formula	system	method	remark	total intrinsic atomic orbital charge on the outer waters [e]
[HfF(OH)2(H2O)4]⁺(aq)	seven-coordinate pentagonal bipyramid, singlet spin state	ωB97M-V/SMD//B3LYP-D4 with 12 explicit outer waters	-	0.38
[CrF3(H2O)3](aq)	octahedral, S = 3/2	ωB97M-V/SMD//B3LYP-D4 with 12 explicit outer waters	-	0.24
[WO(C2O4)(OH)2(H2O)](aq)	octahedral, singlet, ligand bound by 2 carboxyl O; ligand, in any protonation state: oxalate	ωB97M-V/SMD//B3LYP-D4 with 12 explicit outer waters	a species often fell apart among outer waters	0.35
[Bi(NH3)2(H2O)6]³⁺(aq)	spin singlet, dodecahedral coordination	ωB97M-V/SMD//B3LYP-D4 with 12 explicit outer waters	-	0.67
aqueous [TiF(OH)(H2O)4]²⁺	octahedral, singlet	ωB97M-V/SMD//B3LYP-D4 with 12 explicit outer waters	a structure keeps a stray imaginary mode	0.84
[B(C2H4NO2)(OH)2](aq)	tetrahedral, singlet, ligand bound by 1 amine N and 1 carboxyl O; ligand, in any protonation state: glycinate	ωB97M-V/SMD//B3LYP-D4 with 12 explicit outer waters	-	-0.09
[Zr(C3H2O4)2(H2O)4](aq)	square antiprismatic, singlet, ligand bound by 4 carboxyl O; ligand, in any protonation state: malonate	ωB97M-V/SMD//B3LYP-D4 with 12 explicit outer waters	-	0.21
aqueous [Ag(C5H7O2)(H2O)2]	T-shaped, singlet, ligand bound by 1 C; ligand, in any protonation state: acetylacetonate	ωB97M-V/SMD//B3LYP-D4 with 12 explicit outer waters	-	-0.05
[Ti(C3H3O4)2(OH)2(H2O)](aq)	octahedral, singlet, ligand bound by 3 carboxyl O, protonated at carboxyl O ×2; ligand, in any protonation state: malonate	ωB97M-V/SMD//B3LYP-D4 with 12 explicit outer waters	-	0.17
aqueous [Bi(C2O4)(H2O)6]⁺	square antiprismatic, singlet, ligand bound by 2 carboxyl O; ligand, in any protonation state: oxalate	ωB97M-V/SMD//B3LYP-D4 with 12 explicit outer waters	-	0.39
[Fe(C3H4N2)(H2O)5]³⁺(aq)	octahedral, sextet, ligand bound by 1 ring N, protonated at ring N; ligand, in any protonation state: imidazole	ωB97M-V/SMD//B3LYP-D4 with 12 explicit outer waters	-	0.86
aqueous [VOCl(OH)(H2O)3]⁺	octahedral, singlet	ωB97M-V/SMD//B3LYP-D4 with 12 explicit outer waters	-	0.52
aqueous-phase [Si(C6H4O2)2(OH)]−	trigonal bipyramidal, singlet, ligand bound by 4 phenolic O; ligand, in any protonation state: catecholate	ωB97M-V/SMD//B3LYP-D4 with 12 explicit outer waters	-	-0.20
[Co(H3SiO4)(H2O)5]²⁺ dissolved in water	octahedral, singlet, ligand bound by 1 O, protonated at O ×3; ligand, in any protonation state: silicate	ωB97M-V/SMD//B3LYP-D4 with 12 explicit outer waters	-	0.83
[Ce(C3H3O4)(OH)(H2O)6]²⁺ dissolved in water	square antiprismatic, singlet, ligand bound by 1 carboxyl O, protonated at carboxyl O; ligand, in any protonation state: malonate	ωB97M-V/SMD//B3LYP-D4 with 12 explicit outer waters	-	0.72
[Ca(C3H2O4)(H2O)7](aq)	square antiprismatic, singlet, ligand bound by 1 carboxyl O; ligand, in any protonation state: malonate	ωB97M-V/SMD//B3LYP-D4 with 12 explicit outer waters	-	-0.12